methylated a-SiO2 representing SiOCH, with surface densities of 2.8 nm⁻² for Si-CH3 and 1.4 nm⁻² for OH, reaction O-H* + Ru(dmpd)2 → O-Ru(dmpd)* + Hdmpd (Ru(dmpd)2 = bis(2,4-dimethylpentadienyl)ruthenium) at a full inhibitor layer of (dimethylamino)trimethylsilane (bound by SiMe3(NMe2) + H* → SiC3H9* + C2H7N; 0.7 per nm²), in-plane cell area 1.45 nm², pressure of the gas 10 Pa by transition-state theory on r2SCAN+rVV10 (remark: not checked against measurements; one patch of a glass that a learned potential made; the slab may have a lower form; with estimated vibrations) => base-10 logarithm of the product desorption rate constant in s⁻¹ at 250 °C 11.2, log10 of the reaction probability per impingement at T = 250 °C -14.5